Computed values

r2SCAN with a full core hole gives an O atom (neighbours Ga at 1.81 Å (which has 4 O), Ga at 1.85 Å (4 O), Zn at 2.08 Å (4 O)) in amorphous form of InGaZnO4 (defect-free, quenched sample 5, 1 eV broadening, energy scale calibrated to ZnO's measured peak) (remark: not checked against measurements; a learned potential made the glass) an O K-edge XAS cross section at the maximum of the sole peak of 1.36 Mb.